{"formula": "WSe₂ (6L, AbA-BcB-AbA-BcB-CaC-AbA)", "case": "sites lettered from the bottom, anions in capitals", "xc": "optB86b-vdW", "remark": "not checked against measurements; sensitive to the choice of valence shells", "spacing between the facing atomic planes of layers 1 and 2 (from the bottom) [Å]": 3.196, "spacing between the facing atomic planes of layers 2 and 3 (from the bottom) [Å]": 3.197, "spacing between the facing atomic planes of layers 3 and 4 (from the bottom) [Å]": 3.198, "spacing between the facing atomic planes of layers 4 and 5 (from the bottom) [Å]": 3.197, "spacing between the facing atomic planes of layers 5 and 6 (from the bottom) [Å]": 3.197}